First-principles data

With ωB97M-V//ωB97X-D3(BJ), we obtain for gaseous MoCp2Cl2 (name: dichlorobis(cyclopentadienyl)molybdenum) a ground state multiplicity M of 1.
Calculations on a scandium atom occupying a gallium lattice site in rhombohedral ZnInGaO4 (zinc indium gallium oxide) [R3m] (ordered structure, neutral charge state) with r²SCAN yield an off-centre shift of scandium relative to the lattice site of 0.02 angstrom.